With HSE06 at r2SCAN's lattice, we obtain for interstitial O in beta-Ga2O3 (space group C2/m) (charge 0, at a 3-fold site of O, C1 symmetry) a bond length r(O–O) in the defect center of 1.415 angstrom.
Calculations on an O atom (in C9H24HfN3O3; bonded to O and C, and to Hf of the surface) of the adsorbed product of the step O-Hf(NEtMe)3* + O3 → O-Hf(NEtMe)2(NMeCHMe-OOOH)* (earlier: Hf(NEtMe)4 binds at O-H and loses NEtMe as HNEtMe) on hydroxylated monoclinic HfO$_2$($\bar{1}$11) surface (2.3 terminal OH/nm², 2.3 bridging OH/nm²) (surface coverage 0.76 nm⁻²) with r2SCAN+rVV10 (remark: the product may have lower forms) yield an O–O bond length of 1.48 angstrom, a length of the O–C bond of 1.49 angstrom, a r(O_ads–Hf_surf) of 2.55 angstrom and a height along the surface normal, measured from the adsorbate-free slab's topmost heavy atom of 0.7 angstrom.
With PBEsol at r2SCAN's lattice, we obtain for a pair made of the O self-interstitial and Hf substituting for Si (O$_{i}$–Hf$_{Si}$) in alpha-quartz O$_2$Si (q = 0, point group C1) a bond length r(O–O) in the defect center of 1.544 angstrom.
With RPBE at r2SCAN's lattice, we obtain for a pair made of the O self-interstitial and Si substituting for Ga (O$_{i}$–Si$_{Ga}$) in GaInO$_4$Zn (space group P2/m) (Ga/Zn row ordering, q = +1, point group C1, approximately Cs) a bond length r(O–O) in the defect center of 1.448 angstrom and an average distance between the defect Si atom and 4 neighboring O atoms of 1.718 angstrom.